First-principles data

## Al2SbAs in P-4m2, Bi on Al's site, an ordered alloy
r2SCAN+rVV10 results
Q_Bader(Bi), q = +2: 0.39 e
Q_Bader(Bi), q = +1: 0.44 e
Q_Bader(Bi), q = 0: 0.50 e